{"compound": "monoclinic Co3Pt3Cu", "space_group": "#8", "system": "+4.5% shear strain between [001] and [010]", "method": "DFT-r2SCAN", "magnetic moment per atom [μ_B/atom]": 1.0}
{"compound": "orthorhombic YGeNO2", "space_group": "#74", "method": "DFT-r2SCAN", "volume per atom [A^3/atom]": 11}
{"compound": "hexagonal HfNi7", "space_group": "#187", "method": "DFT-r2SCAN", "magnetic moment per atom [μ_B/atom]": 0.3}
{"compound": "rhombohedral VCrO2", "space_group": "#166", "method": "SOGGA", "remark": "not the ground state", "volume per atom [A^3/atom]": 10}
{"compound": "hexagonal CaGaSn", "space_group": "#194", "method": "OFR2", "formation energy from the elements [eV per atom]": -0.6}
{"compound": "trigonal Pd4In3Sn2Sb", "space_group": "#156", "method": "DFT-PBEsol", "formation energy from the elements [eV per atom]": -0.4}
{"compound": "ZnInGeAs3", "space_group": "Cm", "system": "+3% biaxial strain in the (001) plane", "method": "optB88-vdW", "theoretical VBM–CBM gap [eV]": 0.0}
{"compound": "C6H10Cl4N4Pt", "space_group": "P-1", "method": "HSE06+D3", "theoretical lowest direct band-gap energy E_dir [eV]": 3.999}